Compound & Symmetry & Functional & Result \\
\hline
rhombohedral ScMg$_2$Ni$_9$ & R$\bar{3}$m & r²SCAN & magnetic moment at the Sc site -0.09 μ_B \\
Zn2RhO4 & P4122 & r²SCAN & magnetic moment at the Rh site 0.50 μ_B \\
orthorhombic AgNiPdO$_4$ & Imma & r2SCAN+U & magnetic moment at the Ag site -0.14 μ_B; magnetic moment at the Ni site 1.33 μ_B \\
TaV3Se8 & P-6m2 & r2SCAN+rVV10 & magnetic moment at the Ta site 0.35 μ_B \\
TlFeUSe3 & Cmcm & r2SCAN+rVV10 & magnetic moment at the Fe site 3.14 μ_B; magnetic moment at the U site -2.21 μ_B \\
monoclinic Hf$_4$TiIn & C2/m & r²SCAN & magnetic moment at the Ti site 0.81 μ_B \\
orthorhombic Mn$_3$Co$_3$Ga$_2$ & Pmmm & r²SCAN & magnetic moment at the Ga site -0.15 μ_B \\
monoclinic Mo$_4$Cr$_2$Al$_3$C$_3$ & C2/c & r²SCAN & magnetic moment at the Cr site 2.00 μ_B \\